First-principles data

## reaction Ru(tmm)(CO)3* + O* → Ru(CO)3* + CH2C(CH2)CH2O* on Ru(0001) precovered with 5.0 O per nm², 1.59 nm² cell, tmm: trimethylenemethane
harmonic transition-state theory on RPBE//rev-vdW-DF2 results
remark: the barrier may be too low, as DFT didn't follow the whole path; DFT didn't follow the whole path; the saddle is mainly another motion than the bond's breaking; may be too fast, as any rise to the separated fragments isn't counted
200 °C forward rate constant per site at unit coverages, log10(k/s⁻¹): -5.5
300 °C forward rate constant per site at unit coverages, log10(k/s⁻¹): -2.4
400 °C forward rate constant per site at unit coverages, log10(k/s⁻¹): -0.2

## dissociation of adsorbed H$_2$ into 2 H adatoms on Ir(111) with CH$_2$CHCH$_2$ preadsorbed at 2.9 nm⁻², lateral cell area: 1.03 nm²
harmonic transition-state theory on r²SCAN+rVV10//rev-vdW-DF2 results
remark: the same calculation in rev-vdW-DF2 missed its lab check on clean surfaces' barriers; the saddle is mainly another motion than the bond's breaking
lg(k$_{fwd}$/s⁻¹) at 200 °C: 12.0
lg(k$_{fwd}$/s⁻¹) at 300 °C: 12.1
lg(k$_{fwd}$/s⁻¹) at 400 °C: 12.2
log10 of the site-normalized backward rate constant in s⁻¹ at unit coverages, 300 °C: 3.2
decadic logarithm of the reactive sticking coefficient at 300 °C in the absence of blocking by the layer: -0.6

## the reaction AlBr2I* → AlBrI* + Br* on Al/Sc-terminated Al3Sc(111)
harmonic transition-state theory on optB88-vdW//rev-vdW-DF2 results
remark: the same calculation in rev-vdW-DF2 missed its lab check on barriers
lg(k$_{fwd}$/s⁻¹) at 200 °C: 10.4
lg(k$_{fwd}$/s⁻¹) at 300 °C: 10.8
lg(k$_{fwd}$/s⁻¹) at 400 °C: 11.0
log10 of the site-normalized backward rate constant in s⁻¹ at unit coverages, 300 °C: 10.0
log10 of the reaction probability per incident gas molecule at 300 °C: 0.0

## elementary step Mo(OH)Cl$_3$* + * → MoCl$_3$* + OH* on Mo(110)
harmonic transition-state theory on rev-vdW-DF2 results
remark: this method missed its lab check on barriers; the path may rise further; only an estimate, as no saddle converged; further bonds break past the saddle
lg(k$_{fwd}$/s⁻¹) at 200 °C: 8.7
lg(k$_{fwd}$/s⁻¹) at 300 °C: 9.5
lg(k$_{fwd}$/s⁻¹) at 400 °C: 10.2
log10 of the site-normalized backward rate constant in s⁻¹ at unit coverages, 300 °C: 13.1

## reaction Al(C2H5)2(acac)* → Al(C2H5)(acac)* + C2H5* on Al/Ir-terminated IrAl(110), acac: acetylacetonate
harmonic transition-state theory on RPBE//rev-vdW-DF2 results
remark: a bond is so stretched that an adsorbate may be little more than its pieces; the reactant is unbound in this method, so this means little
lg(k$_{fwd}$/s⁻¹) at 200 °C: 11.2
lg(k$_{fwd}$/s⁻¹) at 300 °C: 11.6
lg(k$_{fwd}$/s⁻¹) at 400 °C: 11.9

## Ni(cyclo[CCHCHCHCH])(NO)* dissociation on Si-terminated NiSi$_2$(111) (forming Ni(NO)* + cyclo[CCHCHCHCH]*)
harmonic transition-state theory on optB88-vdW//rev-vdW-DF2 results
remark: the same calculation in rev-vdW-DF2 missed its lab check on barriers
lg(k$_{fwd}$/s⁻¹) at 200 °C: -0.2
lg(k$_{fwd}$/s⁻¹) at 300 °C: 2.6
lg(k$_{fwd}$/s⁻¹) at 400 °C: 4.6
log10 of the site-normalized backward rate constant in s⁻¹ at unit coverages, 300 °C: 6.0

## the reaction RhF* → Rh* + F* on Rh(111) precovered with 6.0 N per nm², 1.01 nm² cell
harmonic transition-state theory on RPBE//rev-vdW-DF2 results
remark: the layer has a lower arrangement that the search missed
lg(k$_{fwd}$/s⁻¹) at 200 °C: 1.7
lg(k$_{fwd}$/s⁻¹) at 300 °C: 3.6
lg(k$_{fwd}$/s⁻¹) at 400 °C: 4.9
log10 of the site-normalized backward rate constant in s⁻¹ at unit coverages, 300 °C: 8.7

## reaction MoCl5* + Si* → MoCl4* + SiCl* on Si-terminated hexagonal MoSi2(10-11)
harmonic transition-state theory on RPBE//rev-vdW-DF2 results
remark: the surface itself rearranges
200 °C forward rate constant per site at unit coverages, log10(k/s⁻¹): 2.1
300 °C forward rate constant per site at unit coverages, log10(k/s⁻¹): 4.0
400 °C forward rate constant per site at unit coverages, log10(k/s⁻¹): 5.4
log10 of the site-normalized backward rate constant in s⁻¹ at unit coverages, 300 °C: -3.1

## CH$_2$CHC* → CHCHC* + H* on the Sc/Si-terminated ScSi(010) surface (lattice constants c < a < b)
harmonic transition-state theory on optB88-vdW//rev-vdW-DF2 results
remark: the same calculation in rev-vdW-DF2 missed its lab check on barriers
lg(k$_{fwd}$/s⁻¹) at 200 °C: 4.7
lg(k$_{fwd}$/s⁻¹) at 300 °C: 6.1
lg(k$_{fwd}$/s⁻¹) at 400 °C: 7.0
log10 of the site-normalized backward rate constant in s⁻¹ at unit coverages, 300 °C: 3.1

## Al(C$_2$H$_5$)Br$_2$(a) → AlBr$_2$(a) + C$_2$H$_5$(a) at the Al-terminated Al$_3$Ta(110) surface
harmonic transition-state theory on RPBE//rev-vdW-DF2 results
remark: the saddle is mainly another motion than the bond's breaking
lg(k$_{fwd}$/s⁻¹) at 200 °C: 4.7
lg(k$_{fwd}$/s⁻¹) at 300 °C: 6.0
lg(k$_{fwd}$/s⁻¹) at 400 °C: 6.9
log10 of the site-normalized backward rate constant in s⁻¹ at unit coverages, 300 °C: 9.3
log10 of the reaction probability per incident gas molecule at 300 °C: -2.0

## migration of CH$_3$CH(CH$_2$)CH$_3$ from adsorbed Al(CH$_3$CH(CH$_2$)CH$_3$)(acac) onto the Al/Co-terminated CoAl(110) surface to leave adsorbed Al(acac), acac: acetylacetonate
harmonic transition-state theory on r²SCAN+rVV10//rev-vdW-DF2 results
remark: the same calculation in rev-vdW-DF2 missed its lab check on barriers; the program warned about an electronic state; an earlier saddle may be higher; the slab's lower magnetic state isn't used
lg(k$_{fwd}$/s⁻¹) at 200 °C: 8.2
lg(k$_{fwd}$/s⁻¹) at 300 °C: 9.4
lg(k$_{fwd}$/s⁻¹) at 400 °C: 10.2

## cyclo[C(O)CH$_2$CHCHCHCH$_2$CH$_2$CH]_ads → cyclo[C(O)CH$_2$CHCHCHCHCH$_2$CH]_ads + H_ads at the copper (111) surface
harmonic transition-state theory on RPBE//rev-vdW-DF2 results
lg(k$_{fwd}$/s⁻¹) at 200 °C: 5.5
lg(k$_{fwd}$/s⁻¹) at 300 °C: 6.9
lg(k$_{fwd}$/s⁻¹) at 400 °C: 7.9
log10 of the site-normalized backward rate constant in s⁻¹ at unit coverages, 300 °C: 8.6

## reaction Hacac* → acac* + H* on Si-terminated PtSi(011) (axes b < a < c), Hacac: acetylacetone (enol), acac: acetylacetonate
harmonic transition-state theory on rev-vdW-DF2 results
remark: this method missed its lab check on barriers
lg(k$_{fwd}$/s⁻¹) at 200 °C: 4.5
lg(k$_{fwd}$/s⁻¹) at 300 °C: 6.2
lg(k$_{fwd}$/s⁻¹) at 400 °C: 7.4
log10 of the site-normalized backward rate constant in s⁻¹ at unit coverages, 300 °C: -0.8
log10 of the reaction probability per incident gas molecule at 300 °C: 0.0

## reaction Co(Cp)* → Co(cyclo[CCHCHCHCH])* + H* on Si-terminated CoSi2(111)
harmonic transition-state theory on optB88-vdW//rev-vdW-DF2 results
remark: the same calculation in rev-vdW-DF2 missed its lab check on barriers
lg(k$_{fwd}$/s⁻¹) at 200 °C: -7.1
lg(k$_{fwd}$/s⁻¹) at 300 °C: -3.6
lg(k$_{fwd}$/s⁻¹) at 400 °C: -1.2
log10 of the site-normalized backward rate constant in s⁻¹ at unit coverages, 300 °C: 0.9

## surface decomposition of SiCl$_2$OH* to SiClOH* + Cl* on the Si termination of tetragonal-phase WSi$_2$(112)
harmonic transition-state theory on r²SCAN+rVV10//rev-vdW-DF2 results
remark: the same calculation in rev-vdW-DF2 missed its lab check on barriers; the saddle is mainly another motion than the bond's breaking
lg(k$_{fwd}$/s⁻¹) at 200 °C: 9.1
lg(k$_{fwd}$/s⁻¹) at 300 °C: 9.7
lg(k$_{fwd}$/s⁻¹) at 400 °C: 10.2
log10 of the site-normalized backward rate constant in s⁻¹ at unit coverages, 300 °C: 6.6

## surface reaction CH$_2$C_ads → CHC_ads + H_ads on TiN(100), N/Ti termination
harmonic transition-state theory on rev-vdW-DF2 results
remark: this method missed its lab check on barriers
lg(k$_{fwd}$/s⁻¹) at 200 °C: -2.0
lg(k$_{fwd}$/s⁻¹) at 300 °C: 0.9
lg(k$_{fwd}$/s⁻¹) at 400 °C: 2.8
log10 of the site-normalized backward rate constant in s⁻¹ at unit coverages, 300 °C: 6.7